{"compound": "C40 NbSi2", "space_group": "P6422", "method": "GGA-PBEsol", "density of states within about 0.2 eV of the Fermi level [states/eV per atom]": 0.391}